First-principles data

Task: estimate the r²SCAN+D3(BJ)-ATM result for WScMg2S3O3 (P1, #1).
Answer: near-Fermi-level density of states (DOS, window half-width ≈ 0.4 eV) 0.239 states/eV per atom and mixing enthalpy with respect to R3 Mg2ScWO6 and R3 Mg2ScWS6 86.42 meV per atom

Q: What does r²SCAN give for Al3BSb4 (Amm2, #38)?
A: The a-axis length is 4.199 Å, the lattice constant b is 8.446 Å, the lattice parameter c is 11.99 Å, the density ρ is 4.521 g/cm^3, the avg. NN distance rNN is 2.492 Å and the average Sb nearest-neighbor distance is 2.448 Å.

Q: What does HSE give for TaLuN2O (Pmc21, #26) (on the lattice of LaTaN2O)?
A: The avg. NN distance rNN is 2.040 Å and the ⟨dNN⟩ (Lu site, 6-fold coordination) is 2.472 Å.

Q: What does GGA-PBEsol give for CdZnMgSSe2 (Cc, #9)?
A: The CBM effective mass is 0.15 mₑ.

Task: estimate the MACE-MPA-0 (machine-learned potential) result for VNi2PO7 (Cm, #8).
Answer: incompressibility 128 GPa

Q: What does r²SCAN give for AuAgNa2Se2 (P-6m2, #187) (remark: without LO-TO splitting)?
A: The ω_max(Γ) is 185 cm-1.

Task: estimate the r²SCAN+D3(BJ) result for Be6S5O (P31m, #157) (+1.6% biaxial strain in the (0001) plane, other dimensions held).
Answer: static dielectric constant ε0 7.9

Task: estimate the r²SCAN result for CuZnBaSi (R3m, #160).
Answer: basal-plane ρλ 12.41 10⁻¹⁶ Ω m² and (ρλ)_c 31.53 10⁻¹⁶ Ω m²

Q: What does DFT-LDA give for TiPbTeO6 (P312, #149)?
A: The CBM effective mass is 0.68 mₑ.

Task: estimate the PBEsol+SOC result for RuMn (P4/mmm, #123).
Answer: magnetic moment 0.00 μB/atom

Q: What does BLYP give for Zr3Co2In3 (P-62m) (remark: doubtful: it includes the strain energy of another functional's geometry)?
A: The formation energy per atom is -0.25 eV atom⁻¹.

Q: What does B1WC give for In4AlN5 (Imm2) (+2.4% uniaxial strain along [010], other dimensions held)?
A: The calculated lowest direct band-gap energy E_dir is 0.851 eV.

Task: estimate the optB86b-vdW result for ordered ZnGe0.5Si0.5N2 (I-42m, #121) (-3% uniaxial strain along [001]).
Answer: V/N 10.8 Å³ per atom

Q: What does GGA-PBEsol give for Sr2Zn3 (P-3m1) (remark: doubtful)?
A: The bare c-axis plasma frequency ωp,c is 3.249 eV.

Q: What does WC give for GaRh3CaGe (P-6m2, #187) (remark: doubtful)?
A: The near-Fermi-level density of states (DOS, window half-width ≈ 0.2 eV) is 0.553 states/eV per atom.

Task: estimate the GGA-PBEsol result for Sn4PbTe5 (C2/m, #12) (remark: without LO-TO splitting).
Answer: ω_max(Γ) 118 cm-1

Task: estimate the HSE result for Sn2Pb3HgTe6 (C2/m, #12) (remark: doubtful: it includes the strain energy of another functional's geometry).
Answer: formation energy per atom -0.32 eV atom⁻¹

Q: What does MACE-MPA-0 (machine-learned potential) give for SnSiO4 (Cmmm) (+3% biaxial strain in the (010) plane)?
A: The elastic strain energy is 35.96 meV per atom and the mean biaxial stress (tension positive) is 17.49 GPa.

Task: estimate the r²SCAN result for Y4AsN3 (Pm-3m, #221).
Answer: highest Γ-point phonon frequency of the simulation cell 350.7 cm-1

Q: What does PBEsol+D3 give for PbBaS2 (Pm, #6)?
A: The V/N is 28.8 Å³ per atom.

Task: estimate the HISS result for Cr2MnSe4 (P-1, #2) (-3% biaxial strain in the (001) plane) (remark: doubtful).
Answer: calculated band gap 1.64 eV

Task: estimate the vdW-DF-cx result for Ag2Rh3Sb (P-3m1, #164) (remark: doubtful: it includes the strain energy of another functional's geometry).
Answer: formation energy per atom -0.04 eV atom⁻¹

Task: estimate the GGA-PBEsol result for Cu3CsO2 (P-3m1, #164).
Answer: long-wavelength refractive index n∞ averaged over polarisation directions 2.226

Q: What does HSE06+D3(BJ) give for ZrTiS4Br3Cl (P1)?
A: The V/N is 23.4 Å³ per atom.